DFT results

r²SCAN gives tetragonal Ru₃W (#139) a resistivity–mean free path product along the worst axis of 6.38 ×10⁻¹⁶ Ω m².
r²SCAN predicts that MnFe2Ni (I4/mmm) has a resistivity–mean free path product along the worst axis of 11.6 ×10⁻¹⁶ Ω m² and a current spin polarisation P of -3 %.
r²SCAN predicts that hexagonal In₃Pd₂RuMg₃ (#189) has a resistivity–mean free path product along the worst axis of 20.2 ×10⁻¹⁶ Ω m².
r²SCAN predicts that tetragonal Ir₂Ni₂Y₂P₃ (#119) has a resistivity–mean free path product along the worst axis of 51.3 ×10⁻¹⁶ Ω m².
r²SCAN predicts that Ca4In3Ga (P4/mmm) has a resistivity–mean free path product along the worst axis of 15.2 ×10⁻¹⁶ Ω m².
r2SCAN+rVV10 predicts that Zr5P2S4 (R-3m) has a resistivity–mean free path product along the worst axis of 177 ×10⁻¹⁶ Ω m².
r²SCAN predicts that monoclinic Zn₄Ag₃Mg₂ (#12) has a resistivity–mean free path product along the worst axis of 13.4 ×10⁻¹⁶ Ω m².
r²SCAN gives Ca2IrPt3Ge4 (P-4m2) a resistivity–mean free path product along the worst axis of 68.2 ×10⁻¹⁶ Ω m².
r²SCAN gives tetragonal MnZr₃ (#123) a resistivity–mean free path product along the worst axis of 25.7 ×10⁻¹⁶ Ω m².
r²SCAN gives orthorhombic Cu₂BaAs₄ (#70) a resistivity–mean free path product along the worst axis of 47.9 ×10⁻¹⁶ Ω m².
r²SCAN gives tetragonal ZnCo₄Ge₆ (#121) a resistivity–mean free path product along the worst axis of 63.3 ×10⁻¹⁶ Ω m².
r²SCAN gives orthorhombic Sn₃Sr₂ (#71) a resistivity–mean free path product along the worst axis of 128 ×10⁻¹⁶ Ω m².
r²SCAN gives tetragonal In₂ZnIr₃ (#123) a resistivity–mean free path product along the worst axis of 26.9 ×10⁻¹⁶ Ω m².
r²SCAN gives tetragonal Zn₂CuPt (#123) a resistivity–mean free path product along the worst axis of 8.76 ×10⁻¹⁶ Ω m².
r2SCAN+rVV10 gives La4GeAsS2 (P2/m) a resistivity–mean free path product along the worst axis of 30.6 ×10⁻¹⁶ Ω m².
r²SCAN gives tetragonal Sn₂Au₂La (#129) a resistivity–mean free path product along the worst axis of 30.1 ×10⁻¹⁶ Ω m².
r²SCAN gives tetragonal PtPd₁₂Fe₃ (#123) a resistivity–mean free path product along the worst axis of 15.4 ×10⁻¹⁶ Ω m² and a current spin polarisation P of 55 %.
r²SCAN gives monoclinic Nb₂TiHfC₄ (#10) a resistivity–mean free path product along the worst axis of 11.3 ×10⁻¹⁶ Ω m².
r²SCAN predicts that orthorhombic GaAu₆Ag₅ (#65) has a resistivity–mean free path product along the worst axis of 12.0 ×10⁻¹⁶ Ω m².
r²SCAN predicts that monoclinic In₃Ta₄Y₂C₃ (#15) has a resistivity–mean free path product along the worst axis of 54.6 ×10⁻¹⁶ Ω m².
r²SCAN predicts that orthorhombic Zn₂Pd₂Ca₃ (#57) has a resistivity–mean free path product along the worst axis of 31.6 ×10⁻¹⁶ Ω m².
r²SCAN gives tetragonal Ga₃CuPd₄Ca₂ (#115) a resistivity–mean free path product along the worst axis of 16.6 ×10⁻¹⁶ Ω m².
r²SCAN predicts that tetragonal Nb₂La₃P₂N₄ (#139) has a resistivity–mean free path product along the worst axis of 277 ×10⁻¹⁶ Ω m².
r²SCAN predicts that Hf3TaAl2C2 (P3m1) has a resistivity–mean free path product along the worst axis of 25.3 ×10⁻¹⁶ Ω m².
r²SCAN gives orthorhombic Pt₂PdMg₈ (#71) a resistivity–mean free path product along the worst axis of 24.9 ×10⁻¹⁶ Ω m².
r2SCAN+rVV10 gives rhombohedral Y₈PTe₄Se₃ (#166) a resistivity–mean free path product along the worst axis of 47.8 ×10⁻¹⁶ Ω m².
r²SCAN predicts that monoclinic Ga₅Fe₂Y₄ (#10) has a resistivity–mean free path product along the worst axis of 55.0 ×10⁻¹⁶ Ω m².
r²SCAN gives tetragonal NbTaGe₂As₂ (#99) a resistivity–mean free path product along the worst axis of 44.8 ×10⁻¹⁶ Ω m².
r²SCAN gives tetragonal ZnNi₃Hf₂ (#99) a resistivity–mean free path product along the worst axis of 32.2 ×10⁻¹⁶ Ω m².
r²SCAN gives Ni2CoSb (P4/mmm) a resistivity–mean free path product along the worst axis of 14.4 ×10⁻¹⁶ Ω m² and a current spin polarisation P of 93 %.
r²SCAN predicts that tetragonal PtNi₂Cr (#123) has a resistivity–mean free path product along the worst axis of 9.07 ×10⁻¹⁶ Ω m² and a current spin polarisation P of 61 %.
r²SCAN gives tetragonal AlPtSc₂S (#129) a resistivity–mean free path product along the worst axis of 59.1 ×10⁻¹⁶ Ω m².